| formula | symmetry | system | functional | result |
|---|---|---|---|---|
| GaAl3SbAs3 | P3m1 | +2.4% biaxial strain in the (0001) plane, other dimensions held | DFT-HSE06 | mean distance to the nearest neighbour 2.512 Å; shortest distance from As to its first shell of neighbours 2.486 Å; longest distance from As to its first shell of neighbours 2.544 Å |
| Na$_2$ZnMnCl$_6$ | R3 | lattice parameters set to Na$_2$CdMnCl$_6$ values | DFT-PBEsol | mean distance to the nearest neighbour 2.530 Å; mean distance from the Zn site to its 6 nearest neighbours 2.516 Å |
| Ta$_2$NbN$_3$ | P$\bar{6}$ | under biaxial strain of +1.5% in the (0001) plane, other dimensions fixed | DFT-r2SCAN | mean distance to the nearest neighbour 2.101 Å; shortest distance from N to its first shell of neighbours 2.055 Å; longest distance from N to its first shell of neighbours 2.206 Å |
| Nb$_2$AlW$_{12}$ | I4/m | [110]–[001] shear strain: +1.5% | DFT-r2SCAN | mean distance to the nearest neighbour 2.719 Å; shortest distance from Nb to its first shell of neighbours 2.744 Å; longest distance from Nb to its first shell of neighbours 3.235 Å |
| Ti$_2$ZrMoS$_8$ | P2/m | lattice parameters set to Ti$_2$ZrMoSe$_8$ values | rVV10 | mean distance to the nearest neighbour 2.496 Å; mean distance from the S site to its 3 nearest neighbours 2.515 Å |
| BaSc2FeO6 | R-3 | +2.25% shear strain between [0001] and [1-100] | DFT-PBEsol | mean distance to the nearest neighbour 1.994 Å; shortest distance from O to its first shell of neighbours 1.868 Å; longest distance from O to its first shell of neighbours 2.211 Å |
| Sn$_2$TiO$_4$ | P4$_2$/mbc | under biaxial strain of +4.5% in the (001) plane, other dimensions fixed | DFT-r2SCAN | mean distance to the nearest neighbour 2.033 Å; shortest distance from O to its first shell of neighbours 1.989 Å; longest distance from O to its first shell of neighbours 2.291 Å |
| Hf2TiO | Cc | on the lattice of Hf2ZrO | DFT-r2SCAN | mean distance to the nearest neighbour 2.227 Å; mean distance from the Ti site to its 2 nearest neighbours 2.201 Å |